Calculated properties

In6Ga12As3Bi2Sb13 (Cm) (close pair) was studied in r2SCAN meta-GGA (remark: doubtful: the reference from which the result counts may be unsound), where its pairwise interaction energy ΔE_int (positive = repulsive) equals -0.070 eV.